First-principles data

We ran PBE0-D3(BJ)//ωB97X-D3(BJ) on e + NiHI → H + NiI+ + 2e (dissociative ionization, gas phase) (remark: not checked against measurements; a ground state's spin is unsure) and found that its thermodynamic threshold energy at 0 K is 10.60 eV.
We ran ωB97M-V//ωB97X-D3(BJ) on e + Mo(CO)₅(N₂) → N₂ + Mo(CO)₅+ + 2e (dissociative ionization, gas phase) (remark: not checked against measurements; far from the other functionals) and found that its thermodynamic threshold energy at 0 K is 8.62 eV.
We ran PBE0-D3(BJ)//ωB97X-D3(BJ) on the gas-phase dissociative electron attachment e⁻ + GeMe(NH2)2 → GeMe(NH2) + NH2⁻ (remark: not checked against measurements) and found that its thermodynamic threshold energy at 0 K is 1.38 eV.
When the gas-phase dissociative electron attachment e⁻ + ZnH(OtBu) → ZnH⁻ + OtBu is calculated with PBE0-D3(BJ)//ωB97X-D3(BJ) (remark: not checked against measurements), the thermodynamic threshold energy at 0 K is 2.85 eV.
We ran B2GP-PLYP-D3(BJ)//ωB97X-D3(BJ) on the gas-phase ion-pair formation e⁻ + Ru(allyl)I(CO)2 → RuI(CO)2⁻ + allyl⁺ + e⁻ (remark: not checked against measurements) and found that its thermodynamic threshold energy at 0 K is 7.51 eV.
We ran PBE0-D3(BJ)//ωB97X-D3(BJ) on the gas-phase ion-pair formation e⁻ + ZrCl3(OtBu) → ZrCl2(OtBu)⁺ + Cl⁻ + e⁻ (remark: not checked against measurements) and found that its thermodynamic threshold energy at 0 K is 8.36 eV.
We ran B2GP-PLYP-D3(BJ)//ωB97X-D3(BJ) on the gas-phase dissociative ionization e⁻ + ZrCpMe3 → ZrMe3 + Cp⁺ + 2 e⁻ (remark: not checked against measurements) and found that its thermodynamic threshold energy at 0 K is 12.83 eV.
We ran B2GP-PLYP-D3(BJ)//ωB97X-D3(BJ) on the gas-phase dissociative electron attachment e⁻ + MoO(acac)2 → MoO(acac)⁻ + acac (acac: acetylacetonato) (remark: not checked against measurements) and found that its thermodynamic threshold energy at 0 K is 3.69 eV.
We ran CCSD(T)//ωB97X-D3(BJ) on the gas-phase dissociative electron attachment e⁻ + (CH2SiH2)2 → C2H7Si2⁻ (SMILES [CH]1[SiH2]C[SiH2]1) + H (parent molecule: 1,3-disilacyclobutane) (remark: not checked against measurements) and found that its thermodynamic threshold energy at 0 K is 2.34 eV.
We ran CCSD(T)//ωB97X-D3(BJ) on F⁻ formation from gaseous TeOF₂ by electron-induced ion-pair dissociation, leaving TeOF⁺ (remark: not checked against measurements) and found that its thermodynamic threshold energy at 0 K is 10.12 eV.
When the gas-phase dissociative ionization e⁻ + TaFCl4 → TaFCl3⁺ + Cl + 2 e⁻ is calculated with r²SCAN-D4//ωB97X-D3(BJ) (remark: not checked against measurements), the thermodynamic threshold energy at 0 K is 11.10 eV.
When the gas-phase dissociative ionization e⁻ + BCl2(dmae) → BCl2 + dmae⁺ (rearranged) + 2 e⁻ (dmae: 2-dimethylaminoethoxo) is calculated with r²SCAN-D4//ωB97X-D3(BJ) (remark: not checked against measurements), the thermodynamic threshold energy at 0 K is 10.98 eV.
When the gas-phase dissociative ionization e⁻ + NCl2Br → NClBr + Cl⁺ + 2 e⁻ is calculated with PBE0-D3(BJ)//ωB97X-D3(BJ) (remark: not checked against measurements), the thermodynamic threshold energy at 0 K is 14.41 eV.
When the gas-phase dissociative electron attachment e⁻ + CoCl2Br → CoCl2⁻ + Br is calculated with CCSD(T)//ωB97X-D3(BJ) (remark: not checked against measurements; some of this molecule's thresholds have a large triples correction), the thermodynamic threshold energy at 0 K is -1.21 eV.
When the gas-phase ion-pair formation e⁻ + AlMe(NMe2) → AlMe⁺ + NMe2⁻ + e⁻ is calculated with r²SCAN-D4//ωB97X-D3(BJ) (remark: not checked against measurements), the thermodynamic threshold energy at 0 K is 9.65 eV.
We ran r²SCAN-D4//ωB97X-D3(BJ) on the gas-phase ionizing electron–MoH₂Cl₃ collision yielding Cl + MoH₂Cl₂⁺ + 2e with the ion in a rearranged structure (remark: not checked against measurements; a ground state's spin is unsure) and found that its thermodynamic threshold energy at 0 K is 12.16 eV.